TbCd3 (P63/mmc) by DFT-r2SCAN (remark: 4f moments left out) => net spin moment 0.00 Bohr magnetons per atom